BaGeSe3 (Cmce) | r²SCAN+rVV10 | quadrupole coupling size (Ge) 32.4 MHz | highest NQR line (Ge) 5.37 MHz
LaAgO3 (lanthanum silver oxide) (Pbcm) | r2SCAN | bulk modulus 113 GPa
C20H16Cl2N2O4Zn2 (P-1) | r²SCAN+rVV10 | energy of formation -0.33 eV per atom
H6K3P (Cmc2_1) | r²SCAN shifted to the HSE06 gap | refractive index at 589 nm (along a) 1.70 | refractive index at 589 nm (along b) 1.77 | refractive index at 589 nm (along c) 1.68
Cl5P (C2/m) | HSE06 | computed least direct gap 3.19 eV | computed band gap with spin-orbit coupling 3.13 eV
C12H10Br2N2Zn (P-1) | r²SCAN+rVV10 | energy of formation -0.12 eV per atom
BiNiNbO5 (bismuth nickel niobium oxide) (P-1) | r²SCAN+U | net moment 0.00 μB per atom
Ca2LaRuO6 (calcium lanthanum ruthenium oxide) (Pc) | r²SCAN shifted to the HSE06 gap | refractive index at 589 nm (at 57° from a) 2.27 | refractive index at 589 nm (at 23° from c) 2.32 | refractive index at 589 nm (along b) 2.34
BaRhPd2Ga4 intermetallic (R-3m) | r2SCAN | permittivity at 633 nm (ε1) -3.9 | permittivity at 633 nm (ε2) 14
C17H14Cl2O4 (P-1) | r²SCAN+rVV10 | mean electron mass 6.50 electron masses
K2HgGeSe4 (I-42m) | r²SCAN+rVV10 | energy above hull 0.0 meV/atom | cohesive energy 3.02 eV/atom | density 5.12 g/cm³ | formation energy with spin-orbit coupling -0.839 eV/atom
CKLiMnO7P (P2_1) | r²SCAN+U | volume 13.4 Å³ per atom
La2In3Ge3 (lanthanum indium germanide) (Pmmm) | r2SCAN | unscreened plasma energy of free electrons 6.06 eV | least unscreened plasma energy over polarisations 5.99 eV | lowest plasmon 13.37 eV | plasmonic quality −ε1/ε2 at 633 nm 0.81 | sunlight absorbed by an opaque piece 26 % | daylight through a 10 nm film 21 %
K2BiScSe4 (potassium bismuth scandium selenide) (P2/m) | r²SCAN+rVV10 | quadrupole coupling size (Sc) 3.66 MHz | highest NQR line (Sc) 0.765 MHz
YCu12 intermetallic (I4/mmm) | r2SCAN | volume 12.9 Å³ per atom
LiPaS2Se (P2_1/m) | r2SCAN | mean electron mass 7.90 electron masses